First-principles data

At the PET-OMat-S (machine-learned potential) level, Ru6Ge2Si [P-6] shows an elastic constant C44 of 106.9 GPa.

According to MACE-MPA-0+D3(BJ) (machine-learned potential), BiSb3Pb4O14 [R-3m] has an elastic constant C44 of 61.91 GPa, a Poisson's ratio (Hill average) of 0.309, a longitudinal speed of sound in a polycrystal of 4.943 km/s, a transverse speed of sound in a polycrystal of 2.600 km/s and an elastic Debye temperature of 354.9 K.

At the rigid-ion Morse (force field) level, Ba3ZrTi2O9 [P-3m1] shows an elastic constant C44 of 80.63 GPa.

According to PET-OMat-S (machine-learned potential), IrRhNiAl3 [P4mm] has an elastic constant C44 of 114.9 GPa, a Poisson's ratio (Hill average) of 0.303, a longitudinal speed of sound in a polycrystal of 5.763 km/s, a transverse speed of sound in a polycrystal of 3.062 km/s and an elastic Debye temperature of 432.1 K.

At the RPBE level, ZrN [Fm-3m] (at the lattice parameters of TiN) shows an elastic constant C44 of 125.7 GPa.

At the MACE-MPA-0 (machine-learned potential) level, Hf2GeSiO8 [I-4] shows an elastic constant C44 of 76.55 GPa, a Poisson's ratio (Hill average) of 0.311, a longitudinal speed of sound in a polycrystal of 6.669 km/s, a transverse speed of sound in a polycrystal of 3.494 km/s and an elastic Debye temperature of 535.5 K.

At the SevenNet-0 (machine-learned potential) level, Ba2HfPbO6 [P4/mmm] shows an elastic constant C44 of 68.70 GPa.

According to DFT (LDA), Rb [Im-3m] has an elastic constant C44 of 3.49 GPa and a Poisson's ratio (Hill average) of 0.354. In the lab, it shows a C44 of 1.71 GPa (cubic, single crystal, 170 K) and a Poisson's ratio of 0.292 (bcc).